Calculated properties

- KHBr2 in I4/mcm: DFT (r2SCAN) effective mass of electrons 0.36 m₀